{"compound": "VW2Si6", "space_group": "Immm", "method": "DFT-LDA", "density of states within about 0.2 eV of the Fermi level [states/eV per atom]": 0.307}
{"compound": "RhPdIn2", "space_group": "P4/mmm", "system": "started as P4/mmm (form 1)", "method": "PET-OMat-S (machine-learned potential)", "formation energy [eV/atom]": -0.44}
{"compound": "MoIr2Co", "space_group": "Ama2", "system": "under uniaxial strain of +3% in the [100] direction", "method": "TM", "magnetic moment [μB/atom]": 0.26}
{"compound": "Hf2Te", "space_group": "C2/m", "method": "r²SCAN", "density of states within about 0.4 eV of the Fermi level [states/eV per atom]": 0.667}